DFT results

Crystal & Space group & Method & V/N [Å³ per atom] \\
\hline
CsLi3TaNb3S12 & R-3 & DFT-PBEsol & 19.4 \\